Simulation summary

| compound | system | method | remark | min. d(Ni–Ni), intracluster [Å] | nearest-neighbour distance to surface O [Å] | cluster net charge from Bader analysis [e] | Hirshfeld net spin population N↑ − N↓ of the cluster [Bohr magnetons] | adhesion energy of the cluster to the support, without cluster relaxation energy (positive = attractive) [eV] |
|---|---|---|---|---|---|---|---|---|
| a 4-atom Ni cluster on α-cristobalite SiO2(101) with 4.9 single silanols per nm² | lowest heaped or upright form | r2SCAN+rVV10 | may include a change of the surface itself | 2.21 | 1.97 | 0.14 | 2.3 | 2.06 |